| Compound | Method | Remark | Result |
|---|---|---|---|
| a-(ZrO2)0.746(SiO2)0.218(Al2O3)0.036 | r²SCAN+rVV10 | a learned potential made the glass | Cahill-Pohl minimum thermal conductivity at room temperature 1.1 W/(m·K); Cahill-Pohl minimum thermal conductivity at high temperature 1.3 W/(m·K); longitudinal acoustic (LA) sound velocity vLA 6.11 km/s; transverse sound speed cT 3.19 km/s |
| a-Co75Ga12Zr7B6 | DFT (r2SCAN) | a learned potential made the glass | density ρ 8.40 g/cm3 |
| amorphous Si66Y19Al15 oxide | a learned potential | - | density ρ 2.832 g/cm3; atom density 70.196 atoms/nm³; average cation CN 4.477 |
| amorphous Ta48Hf26La15Nb11 oxide | r²SCAN+rVV10 | a learned potential made the glass; this method failed its lab check; its conductivities tend to be low | Allen–Feldman κ at 100 K 0.360 W/(m·K); Allen–Feldman κ at 150 K 0.488 W/(m·K); Allen–Feldman κ at 200 K 0.583 W/(m·K); Allen–Feldman κ at 250 K 0.654 W/(m·K); Allen–Feldman κ at 400 K 0.773 W/(m·K); Allen–Feldman κ at 500 K 0.812 W/(m·K) |